Computed values

At the r2SCAN level, ScMg2In [Amm2] shows a V/N of 22.1 Å3/atom.